PtPdTe3S (P3m1, #156) was studied in r²SCAN+rVV10, where its calculated electronic band gap equals 0.0 eV.